Calculated properties

Q: What does r²SCAN give for half-Heusler TiCoAs (space group F-43m)?
A: The magnetic moment is 0.00 μB/atom.

Q: What does r2SCAN+rVV10 give for Sb4Se3S3 (space group P21/m)?
A: The shear modulus is 14 GPa and the E is 36 GPa.

Task: estimate the HSE06 result for CoAlO$_{3}$ (space group R$\bar{3}$, no. 148) (temperature: 300).
Answer: κ$_{ph}$ at room temperature along the most thermally conductive direction, from the BTE at the HSE06 level 44.76 W/m·K, direction-averaged LTC in the isotopically pure limit at room temperature (phonon BTE at the HSE06 level) 44.17 W/m·K, Γ$_{4ph}$/Γ$_{total}$ of heat-carrying modes (300 K, BTE, HSE06) 1.7 %, phonon mean-free-path at a normalised accumulated thermal conductivity of 0.5 at room temperature (Peierls–Boltzmann equation, HSE06) 81.2 nm, 300 K lattice thermal conductivity (LTC) along a from the Peierls–Boltzmann equation using HSE06 44.76 W/m·K and lattice thermal conductivity along the b axis at room temperature from the Boltzmann transport equation with HSE06 44.76 W/m·K

Q: What does r²SCAN give for Mg2Cd2SeS3 (space group R3m)?
A: The shear modulus is 18 GPa and the E is 49 GPa.

Q: What does a learned potential, Reuss's bound at 300 K, on a structure that the potential relaxed and DFT didn't give for LaBO3 (space group P21/m)?
A: The MLFF Reuss bound on the bulk modulus at room temperature is 100.5 GPa.

Q: What does HSE06 give for Mn$_{2}$GeO$_{6}$ (space group P4$_{2}$/mnm, no. 136)?
A: The calculated band gap E$_{g}$ is 2.27 eV.

Task: estimate the r2SCAN+DMFT at 600 K with a fixed double counting, paramagnetic, with an assumed rate for phonons result for D03 triiron aluminide (double counting: fixed, bands: r2scan, kelvin: 600).
Answer: ρ$_{DMFT}$(600 K) 201 μΩ-cm and paramagnetic-state thermoelectric power at 600 K from dynamical mean-field theory -26 μV/K

Task: estimate the r2SCAN+U, with HSE06's ε∞ result for V3MoO6 (space group R3).
Answer: frequency of the highest optical mode at the Γ point (LO–TO splitting included) 697 cm-1 and greatest of the three principal refractive indices 2.65